Crystal	Space group	Case	Functional	Remark	Result
wurtzite AlN co-doped with Be (4.17% of cation sites) and Si (4.17% of cation sites)	-	stress-free, one quasi-random Al44Be2Si2N48 cell	r²SCAN	not checked against measurements	lattice parameter a 3.091 angstrom; unit-cell dimension along the c axis 4.955 angstrom
amorphous HfO$_2$ capacitor with TaN(001) electrodes and 4.8 excess O atoms per nm²	-	Hf atom (bonded to 7 O at 2.04 to 2.38 Å and 1 N at 2.36 Å; 2.5 Å into the amorphous HfO2 from the electrode's outer plane) in a stack	r²SCAN ΔSCF	atoms' shifts narrowly missed their lab check; one small model of the interface; the stack has a lower, rebuilt form; a final state screened by an electron from the metal, up to 1 eV under the poorly screened one; the oxide's binding energies are probably too high	Hf 4f binding-energy shift from gaseous HfF$_4$ (Fermi-level reference for the solid, vacuum-level reference for the gas) -8.23 eV
bare Al(111) surface	-	F atom (bonded to Al of the surface) of reacted CF2 (split into CF (on Al) and F (on Al)), coverage 0.91 per nm²	PBEsol ΔSCF on r²SCAN+rVV10 geometries	not checked against measurements; other products may be lower	F 1s core-electron binding energy shift (ΔCEBE) relative to F bound to C in an isolated CF$_2$ molecule once the adsorbate-free substrate's work function is added -7.54 eV
perovskite CaZrO3	-	(110) film at 0% biaxial strain, space group P-1, pseudocubic axes a ≤ b	LDA	the same calculation in r2SCAN+rVV10 missed its lab check; r2SCAN+rVV10 missed a lab check of how strain shifts anatase's soft mode	soft-mode frequency along the a axis 76 1/cm; b-axis soft-mode frequency 175 1/cm; frequency of the soft mode polarized along c 175 1/cm; relative contribution of the soft mode to the lattice dielectric constant along a 0.70; b-axis soft-mode contribution normalized to the b-axis ionic dielectric constant 0.13; soft-mode fraction of the ionic dielectric constant along c 0.11
(0001) surface of β-Si$_3$N$_4$ bearing 6.0 NH$_2$ and 6.0 NH per square nanometer	-	band of the N-C stretch of CH3 bonded to N (mixed with the C-C stretch of CH3 bonded to C; the 2nd highest in wavenumber of 3 such; one mode per cell) at the reacting site after the step N-H* + Hf(NEtMe)4 → N-Hf(NEtMe)3* + HNEtMe, 1.5 nm² cell	PBEsol	the product may have lower forms	mean internuclear distance r of the bonds taking part in the stretch 1.447 angstrom
an isolated pair of neutral Ni and Kr atoms	-	lowest electronic state found, spin-unrestricted	scalar-relativistic r²SCAN	-	net number of unpaired electrons at 0.25 Å 2; net number of unpaired electrons at 0.3 Å 0.00; net number of unpaired electrons at 0.35 Å 0.00; net number of unpaired electrons at 0.4 Å 0.00; net number of unpaired electrons at 0.45 Å 4; net number of unpaired electrons at 0.5 Å 2
gas-phase reaction SiCl3N(C(CH3)(NCH(CH3)2))(CH(CH3)2) → SiCl3N(C(CH3)(NCH(CH3)2))(CHCH3) + CH3	-	-	r²SCAN-D4//PBE0-D3(BJ)	not checked against measurements	Δ$_r$H(298 K) 276.8 kJ mol⁻¹
amorphous In-Ga-Zn oxide (In:Ga:Zn = 2:1:1)	-	In atom (bonded to 6 O at 2.09 to 2.26 Å), defect-free, quenched sample 3	r²SCAN with semicore states	such values missed their lab check, which had only other elements; a learned potential made the glass	C_Q (e²qQ/h) of ¹¹⁵In 156 MHz
amorphous indium gallium oxide with an atomic In:Ga ratio of 1:1	-	O atom (neighbours Ga at 1.82 Å (which has 4 O), Ga at 1.93 Å (5 O), In at 2.20 Å (5 O)), defect-free, quenched sample 2, 1 eV broadening, energy scale calibrated to ZnO's measured peak	r²SCAN with half a core hole	not checked against measurements; a learned potential made the glass	absolute height of the 1st of 4 peaks in the oxygen K-edge absorption spectrum 1.19 Mb; absolute height of the 2nd of 4 peaks in the oxygen K-edge absorption spectrum 0.81 Mb; σ$_{abs}$ at the 3rd of 4 O K-edge peaks 0.85 Mb; photoabsorption cross-section σ at O K-edge peak 4 of 4 0.47 Mb
hydroxylated anatase TiO$_2$(001) surface with a terminal OH density of 4.7 nm⁻²	-	reaction (O)2TiCl2* + H2O → (O)2TiCl(OH)* + HCl (co-reactant's ligand exchange; following O-H* + TiCl4 → O-TiCl3* + HCl and then O-H* + O-TiCl3* → (O)2TiCl2* + HCl; the grafted Ti is bonded to two O of the surface), 1.28 nm² cell	transition-state theory on rev-vdW-DF2//r²SCAN+rVV10	r2SCAN+rVV10 missed its lab check on barriers; the products lie above the transition state	lg(r/s⁻¹) per free surface site, gas → TS, 1 Torr, 100 °C 3.0; lg(r/s⁻¹) per free surface site, gas → TS, 1 Torr, 200 °C 2.6; lg(r/s⁻¹) per free surface site, gas → TS, 1 Torr, 300 °C 2.3; lg(r/s⁻¹) per free surface site, gas → TS, 1 Torr, 400 °C 2.2; log10 of the rate constant in s⁻¹ from the adsorbed state at 100 °C 6.5; log10 of the rate constant in s⁻¹ from the adsorbed state at 200 °C 7.8
(Y, F)-codoped ZrO$_2$ in the antipolar Pbca structure (12.5% cation and 6.25% anion substitution, respectively)	-	stress-free, one quasi-random Zr28Y4O60F4 cell	r²SCAN+rVV10	-	mean Bader net atomic charge on yttrium 2.26 e; mean Bader net atomic charge on zirconium 2.69 e; mean Bader net atomic charge on oxygen -1.35 e; mean Bader net atomic charge on fluorine -0.82 e
amorphous HfO2 with 6.7 OH per nm²	-	reaction OH* + MeSO3H → O3SMe* + H2O (MeSO3H = methanesulfonic acid), 1.19 nm² cell, gas at 10 Pa	transition-state theory on rev-vdW-DF2//r²SCAN+rVV10	this method missed its lab check on sticking probabilities; no saddle was found; one patch of a glass that a learned potential made; other bonds change too; with estimated vibrations	log10 of the site-normalized net reaction rate in s⁻¹ at 150 °C, with competing channels neglected 4.4; log10 of the site-normalized net reaction rate in s⁻¹ at 250 °C, with competing channels neglected 3.0; log10 of the site-normalized net reaction rate in s⁻¹ at 350 °C, with competing channels neglected 2.4; log10 of the site-normalized net reaction rate in s⁻¹ at 450 °C, with competing channels neglected 2.4
MoOCl4 adsorbed on bare Cu2O(111)	-	coverage 0.81 per nm², reacted: split into MoOCl3 (on Cu and O) and Cl (on Cu), 1 Mo-Cl bond opened	RPBE-D3//r²SCAN+rVV10	not checked against measurements; the surface is metastable, as it has a lower form; other products may be lower	energy change on reactive adsorption of the gas-phase molecule (negative if exothermic) -4.39 eV
K + Ca system (two neutral atoms in free space)	-	lowest electronic state found, relative to the separate atoms	scalar-relativistic Hartree-Fock	not checked against measurements	energy relative to the separated atoms at R = 0.5 Å 871.8 eV; energy relative to the separated atoms at R = 0.6 Å 535.4 eV; energy relative to the separated atoms at R = 0.7 Å 346.6 eV; energy relative to the separated atoms at R = 0.8 Å 221.0 eV; energy relative to the separated atoms at R = 0.9 Å 143.9 eV; energy relative to the separated atoms at R = 1 Å 100.3 eV
the aqueous equilibrium [Mg(H2O)6]²⁺ + C6H5O7³⁻ ⇌ [Mg(C6H5O7)(H2O)3]⁻ + 3 H2O	-	ligand, in any protonation state: citrate	LC-ωPBE-D3(BJ)/SMD//B3LYP-D4 with no outer waters	the same calculation in ωB97M-V/SMD missed its lab check; the method's mean absolute error on like measurements is 8.8 log units	log stability constant (log₁₀ K) at 25 °C 18.9
fcc Rh Σ83(735)[11$\bar{2}$] STGB	-	-	r²SCAN	not checked against measurements	work of separation 3.85 J m-2
InGaZnO$_4$ (amorphous, low density, 4.75 g/cm³)	-	O atom (bonded to 2 In and 1 Ga; 3.32 Å from the defect) at interstitial H (charge -1; as H on metal; nearest metals Zn at 1.7 Å, In at 1.9 Å, In at 3.4 Å, Zn at 3.5 Å and Ga at 3.5 Å)	HSE06 on r²SCAN geometries	such values missed their lab check; a learned potential made the glass; usually not the lowest form at this charge; includes a lasting rearrangement of the glass	oxygen-17 quadrupolar coupling C_Q -5.37 MHz
clean TiN (100) facet	-	bis(dimethylamino)dimethylsilane adsorbed, 1.16 nm² cell	r²SCAN+rVV10	not checked against measurements	energy of molecular adsorption, with negative values meaning bound -1.43 eV
gaseous RhH(CO)⁻	-	doublet, anion of: carbonylhydridorhodium	ωB97X-D3(BJ)	-	Rh-H internuclear distance 1.747 angstrom; Rh-C internuclear distance 1.831 angstrom; ∠C–Rh–H 180 degrees
BaPbZn	P6$_3$/mmc, No. 194	r2SCAN structure	r²SCAN + spin-orbit coupling + Boltzmann transport with a constant relaxation time	the same calculation in r2SCAN missed its lab check on Hall coefficients for a constant mean free path; a component's sign depends on the scattering that is assumed; so anisotropic that a polycrystal's value can lie far from the mean	low-field Hall coefficient R$_0$ for H ∥ a at T = 295 K 12.0 ×10⁻¹⁰ m³/C; ordinary Hall coefficient R$_0$ in the low-field limit (T = 295 K, H ∥ c, negative for electrons) -168 ×10⁻¹⁰ m³/C; ordinary Hall coefficient R$_0$ in the weak-field limit at 295 K, averaged over directions (negative for electron-like carriers) -48.1 ×10⁻¹⁰ m³/C
[PtCl₂(OH)(H₂O)]- in aqueous media	-	sq. planar, 2S + 1 = 1	B3LYP-D4/C-PCM with no outer waters	-	minimum bond length r$_{min}$(Pt–Cl) 2.343 angstrom; largest platinum–chlorine bond distance 2.352 angstrom; bond length R(Pt–OH) 1.990 angstrom; Pt–OH₂ distance 2.123 angstrom
orthorhombic antipolar HfO$_2$ (space group No. 61, Pbca) containing aluminum on 6.25% of its cation sites and charge-balancing oxygen vacancies on 1.56% of its O sites	-	clamped to the polar phase's (001) plane at 0% biaxial strain, in its own lowest orientation, one quasi-random Hf30Al2O63 cell	PBEsol	not checked against measurements	shortest pseudocubic lattice parameter 4.977 angstrom; b$_{pc}$ (a$_{pc}$ ≤ b$_{pc}$ ≤ c$_{pc}$) 4.998 angstrom; pseudocubic long-axis length 5.219 angstrom
Si(001)-(2×1)-Cl surface	-	neutral C atom on Si's site, 2.36 nm² cell	r²SCAN+rVV10	this method missed its lab check	surface-layer segregation energy, referenced to the ninth layer, negative if favourable 0.81 eV; segregation energy from the ninth to the second atomic layer, negative if favourable -0.52 eV; energy change on moving the atom from the ninth to the third layer, between dimer rows 0.39 eV; layer-9-to-layer-3 segregation energy, beneath-dimer-row position, negative values favour segregation -0.46 eV; ΔE(9→4) between dimer rows, negative when favorable 0.26 eV; ΔE$_{seg}$ (L9 → L4, sub-dimer-row site), <0 favourable -0.42 eV
N-Ga3 dangling bond near the polar GaN/Si₃N₄ interfaces	-	0.9 Å into the GaN from interface 2, the N face, (000-1), of GaN against Si3N4, total charge 0, reaction: N• + H2 → N-H + H	LC-ωPBE	one path at one site in one model; the released atom ends up bonded, not free; an end point may not be fully relaxed; the path dips below its end; not checked against measurements	energy of the final state with respect to the neutral dangling bond plus free H$_2$ -0.45 eV